DFT results

crystal; space group; functional; remark; result
Lu3CuO6; P-1; SevenNet-l3i5 (machine-learned potential); without LO-TO splitting; highest zone-center phonon frequency 625 cm-1
ordered MgBiS2Br0.5Cl0.5; Cm; r2SCAN+D4; -; "lowest optical phonon at the zone centre (negative if imaginary) 39.06 cm⁻¹; mean electronic relative permittivity 6.279; long-wavelength refractive index (mean over directions) 2.506"
Zr3S2Se4; P-3m1; rVV10; -; formation energy -1.44 eV/atom
WTa2VC3; R3m; BEEF-vdW; -; density of states within about 0.2 eV of the Fermi level 0.445 states/eV per atom
silver(I) selenate; Fddd; evGW@r2SCAN; -; calculated band gap 2.85 eV
GaAlSe3; R3c; r²SCAN; -; "hole mass (harmonic mean over directions) 0.488 m_e; shear modulus (Hill average) 33.68 GPa; Young's modulus (Hill average) 88.56 GPa; elastic constant C11 136.8 GPa; elastic constant C12 63.60 GPa"
KAlPH; P6_3mc; DD-RSH-CAM; -; calculated smallest direct gap 4.225 eV
Ga2SeTe2; Cc; GGA-PBEsol; -; volume 29.0 Å³/atom